Computed values

Formula; Space group; Theory; Computed energy gap [eV]
Fe7Ge4; No. 166; DFT-r2SCAN; 0.00
Zn3Be8GaTe12; No. 1; r2SCANh; 1.01
IrIn31Sb32; No. 8; DFT-r2SCAN; 0.00
Mg3ZnTe4; No. 215; DFT-HSE06; 2.82